DFT results

- rhombohedral Sc6AtO12 (space group R-3): r2SCAN meta-GGA average partial charge on scandium by Bader partitioning 2.12 e, average partial charge on astatine by Bader partitioning 3.04 e, average partial charge on oxygen by Bader partitioning -1.31 e
- TiRh2Al8 (space group Immm): r2SCAN meta-GGA average partial charge on titanium by Bader partitioning 0.79 e, average partial charge on rhodium by Bader partitioning -3.94 e, average partial charge on aluminum by Bader partitioning 0.89 e
- triclinic BaAg2AlF8 (space group P-1): r2SCAN meta-GGA second-order elastic constant C44 23.5 GPa, second-order elastic constant C55 28.2 GPa, second-order elastic constant C66 14.5 GPa, second-order elastic constant C14 -4.7 GPa, second-order elastic constant C15 1.5 GPa, second-order elastic constant C16 -3.0 GPa
- triclinic ZnSc2VO6 (space group P1): r2SCAN+U formation energy relative to the convex hull 45 meV atom⁻¹, crystallographic density Dx 4.58 g/cm³
- Hf4CoZn3 (space group P4/mmm): r2SCAN meta-GGA formation enthalpy -0.26 eV atom⁻¹
- ZrTaC (space group P3m1): r2SCAN meta-GGA reflectivity (450 nm) 42 %, reflectivity (550 nm) 47 %, reflectivity (633 nm) 48 %, reflectivity (650 nm) 47 %
- triclinic TlAg2AuBr8 (space group P-1): r2SCAN+rVV10 average partial charge on thallium by Bader partitioning 1.11 e, average partial charge on silver by Bader partitioning 0.52 e, average partial charge on gold by Bader partitioning 0.55 e, average partial charge on bromine by Bader partitioning -0.34 e
- tetragonal ordered YPd2Ga0.5Al1.5 (space group P-4m2): r2SCAN meta-GGA second-order elastic constant C11 146 GPa, second-order elastic constant C12 83.5 GPa, second-order elastic constant C13 114 GPa, second-order elastic constant C33 136 GPa, second-order elastic constant C44 37.3 GPa, second-order elastic constant C66 20.6 GPa